{"formula": "GaAlBAs3", "sg": "Cm", "xc": "HSE03", "calculated smallest direct gap [eV]": 1.553, "directionally averaged hole effective mass (harmonic mean) [m_e]": 0.203}
{"formula": "Li4OS5Si2", "sg": "Cm", "xc": "hybrid DFT (HSE06)", "calculated smallest direct gap [eV]": 2.242, "directionally averaged hole effective mass (harmonic mean) [m_e]": 0.795}
{"formula": "Cd3PbS2Se2", "sg": "R3m", "xc": "hybrid DFT (HSE06)", "calculated smallest direct gap [eV]": 2.016}
{"formula": "MgCd3Zn2O6", "sg": "Cm", "xc": "DFT (r2SCAN)", "calculated smallest direct gap [eV]": 0.741}